DFT results

When Ir(111) with adsorbed HI and no other surface species or termination layer (undissociated, 0.98 molecules/nm²) is calculated with rev-vdW-DF2 (remark: at best metastable, as a reacted form is lower in r2SCAN+rVV10), the length of the shortest adsorbate-to-surface I-Ir bond is 2.69 Å.